DFT results

Compound, Space group, Theory, Remark, ΔH_mix relative to LaAlO3 (Pm-3m) and YAlO3 (Pm-3m) [meV atom⁻¹]
LaYAl2O6, "P4/mmm, #123", BLYP, doubtful: it includes the strain energy of another functional's geometry, 5.193